Formula, Symmetry, System, Functional, Remark, Result
niobium metal, No. 229, under [111] uniaxial tensile stress, r2SCAN, past the first instability in r2SCAN, true stress at 30% tensile strain 26.3 GPa; true stress at 32.5% tensile strain 27.5 GPa; true stress at 35% tensile strain 28.2 GPa; true stress at 36.4% tensile strain 28.3 GPa; true stress at 37.5% tensile strain 28.3 GPa; true stress at 40% tensile strain 27.2 GPa
BaTiO3, P4mm, "tetragonal perovskite structure, in tension along [111], other stresses relaxed", RPBE, "in r2SCAN the structure is unstable, or nearly so, even before it's strained; the structure may change to another form before the highest stress", true stress at 1.38% tensile strain 1.14 GPa; true stress at 1.75% tensile strain 1.56 GPa; true stress at 2.5% tensile strain 2.39 GPa; true stress at 5% tensile strain 4.31 GPa; true stress at 7.5% tensile strain 5.48 GPa; true stress at 10% tensile strain 5.96 GPa
hafnia, No. 29, "polar orthorhombic, axes b < c < a, uniaxial tension along [010], other stresses relaxed", RPBE, -, true stress at 12.5% tensile strain 34.2 GPa; true stress at 13.1% tensile strain 34.0 GPa; true stress at 13.8% tensile strain 33.1 GPa; true stress at 15% tensile strain 29.6 GPa